DFT results

Crystal & Space group & Case & Method & Work function [eV] \\
\hline
orthorhombic ordered Zr0.5Ti0.5Si (100) & Pmn21, no. 31 & t_film = 5.6 Å & AM05 & 3.62 \\
trigonal InAlNSb (11-20) & P3m1, no. 156 & t_film = 9.7 Å & r²SCAN & 4.57 \\